{"formula": "chalcopyrite BCuSe2", "case": "Ge dopant on a Cu site (GeCu), 1 in 10", "xc": "DFT-LDA", "net spin moment of the cell [μB]": 0.926, "largest spin moment on one atom [μB]": 0.500}
{"formula": "Mg3Pt2Sn2", "sg": "P63/mmc", "case": "Cu dopant on a Mg site (CuMg) (11-fold site), 1 in 18", "xc": "r2SCAN meta-GGA", "substitution energy [eV]": 0.5}
{"formula": "NSZr4", "case": "slab model of the (110) surface, about 8 Å thick ({100} on the underlying tetragonal axes), with Se for the outermost S", "xc": "HSE06 hybrid DFT", "density of states within about 0.2 eV of the Fermi level [states/eV per atom]": 0.700}
{"formula": "Fe2Ni3Pt4", "sg": "C2/m", "xc": "r2SCAN meta-GGA", "net moment [μB/atom]": 1.2}
{"formula": "Al3As3InP(11-20) surface", "sg": "R3m", "case": "10.1 Å film", "xc": "HSE06 hybrid DFT", "ionization energy [eV]": 5.8}
{"formula": "Mn2Rh3Sb", "sg": "P-3m1", "case": "(10-10) surface, 7.5 Å film", "xc": "DFT (PBEsol)", "density of states within about 0.2 eV of the Fermi level [states/eV per atom]": 0.551, "spin polarisation near the Fermi level [%]": 29.79, "largest spin moment on one atom [μB]": 4.002}
{"formula": "Au4Ba2GaGe3", "sg": "P-4m2", "case": "neutral Ba monovacancy (VBa), 30-atom cell, from the pure elements", "xc": "HSE06 hybrid DFT", "remark": "doubtful: it includes the strain energy of another functional's geometry", "defect formation energy [eV]": 3.8}
{"formula": "MgVO3", "sg": "Cmcm", "case": "Bi substituting for V, 1 in 8", "xc": "DFT (PBEsol)", "substitution energy [eV]": 4.0}
{"formula": "ordered Sn0.0625Ge0.875Si0.0625", "sg": "R3m", "case": "neutral interstitial H (H_{i}), 48-atom cell", "xc": "WC", "remark": "doubtful", "net spin moment of the cell [μB]": 0.374, "largest spin moment on one atom [μB]": 0.082}
{"formula": "TiRhP", "sg": "P31m", "case": "Se substituting for P (next to 6 Rh and 3 Ti), 1 in 9", "xc": "HSE06 hybrid DFT", "substitution energy [eV]": 1.3}
{"formula": "KLiCu2Br4", "sg": "I222", "case": "(001) surface, 12.5 Å film", "xc": "DFT (PBEsol)", "surface energy [J/m2]": 0.1}
{"formula": "Ge2SnSr2", "sg": "P4/mbm", "xc": "DFT (PBEsol)", "density of states within about 0.4 eV of the Fermi level [states/eV per atom]": 0.441}
{"formula": "C4NSc8", "sg": "R-3m", "case": "P dopant on a N site (PN), 1 in 4", "xc": "r2SCAN+D3(BJ)-ATM", "remark": "doubtful: the average over energy may be far from the value at the Fermi level itself, and can even change the other way", "density of states within about 0.4 eV of the Fermi level [states/eV per atom]": 0.485}
{"formula": "FeIr3Ru", "case": "slab model of the (001) surface, about 10 Å thick (on the ordered crystal's own axes)", "xc": "PBEsol+DMFT", "largest lasting moment of a d shell in the paramagnet [μB]": 1.109, "largest instantaneous moment of a d shell [μB]": 2.148, "mass enhancement of the quasiparticles": 1.571}
{"formula": "N3VZr2(010) surface", "sg": "Immm", "case": "6.7 Å film", "xc": "DFT-LDA", "remark": "doubtful", "work function [eV]": 2.9}
{"formula": "CoMn2O6", "case": "neutral O monovacancy (VO) (next to 1 Co and 2 Mn) in a sheet, 27-atom cell", "xc": "HSE06 hybrid DFT", "remark": "not the ground state; doubtful: the cell's symmetry or starting geometry may have kept it from a lower structure", "height between the outermost atoms [Å]": 1.971, "mean outward shift of the defect site's first shell of neighbours [Å]": 0.124, "largest shift of a host atom [Å]": 0.174}